{"compound": "Sr2CoAg", "space_group": "P4/mmm", "method": "DFT (PBEsol)", "net magnetic moment μ [μB per atom]": 0.17}
{"compound": "rock-salt GdP", "method": "DFT (PBEsol)", "net magnetic moment μ [μB per atom]": 3.49}
{"compound": "Ni2Na6O5", "space_group": "P4_2/mnm, No. 136", "method": "r2SCAN meta-GGA", "net magnetic moment μ [μB per atom]": 0.00}
{"compound": "MoZrBa2O6", "space_group": "Fm-3m, No. 225", "system": "uniaxial [111] strain of -2.4%", "method": "DFT (PBEsol)", "net magnetic moment μ [μB per atom]": 0.05}
{"compound": "FeAlBi2O6", "space_group": "R3, No. 146", "system": "uniaxial [0001] strain of +3%", "method": "mBJ", "remark": "not the ground state", "net magnetic moment μ [μB per atom]": 0.50}
{"compound": "ScMn2Sb2", "space_group": "P-3m1", "method": "r2SCAN meta-GGA", "net magnetic moment μ [μB per atom]": 0.00}
{"compound": "WVS4", "space_group": "P-6m2, No. 187", "method": "DFT-LDA", "net magnetic moment μ [μB per atom]": 0.00}
{"compound": "Fe2O3", "space_group": "R-3c, No. 167", "method": "WC", "net magnetic moment μ [μB per atom]": 0.40, "experiment": "Fe2O3 (γ, Fd-3m): saturation moment per atom = 0.46 μB (extrapolated to 0 K)"}